We ran r2SCAN+rVV10 on rhombohedral InKH (R-3m, no. 166) and found that its colour CIELAB (L*) is 69, its colour CIELAB (a*) is -5, its colour CIELAB (b*) is 2 and its colour CIELAB (C*) is 6.